First-principles data

Within PBE, BaMnSb<sub>2</sub> (I4/mmm) (remark: not the ground state) is found to have an a of 4.479 Å, a lattice constant c of 24.59 Å, a D<sub>calc</sub> of 5.868 g/cm3 and a ⟨d<sub>NN</sub>⟩ of 3.065 Å. Experiment gives it a = 4.53, c = 24.34 Å (D023).
Within PBEsol, perovskite MgGeO3 (Pnma) (-3% uniaxial strain along [001]) is found to have an a of 5.177 Å, a lattice parameter b of 7.312 Å, a lattice constant c of 4.814 Å, a D<sub>calc</sub> of 5.282 g/cm3, a ⟨d<sub>NN</sub>⟩ of 1.916 Å and a shortest bond length from Ge to its first coordination sphere of 1.877 Å. Experiment gives unstrained MgGeO3 (ilmenite, R-3) a density of 4.97 g/cm³.
Within PBEsol, AgCd (Fd-3m) is found to have an a of 6.628 Å, a D<sub>calc</sub> of 10.05 g/cm3 and a ⟨d<sub>NN</sub>⟩ of 2.870 Å.
Within PBE, tetragonal strontium hafnium oxide (-0.8% biaxial strain in the (001) plane) is found to have an a of 5.733 Å, a lattice constant c of 8.360 Å, a D<sub>calc</sub> of 7.594 g/cm3, a ⟨d<sub>NN</sub>⟩ of 2.187 Å, a shortest bond length from O to its first coordination sphere of 2.075 Å and a largest O–ligand distance in the first coordination shell of 2.090 Å. In the lab, unstrained SrHfO3 (orthorhombic perovskite, Pnma) shows a density of 7.6 g/cm³.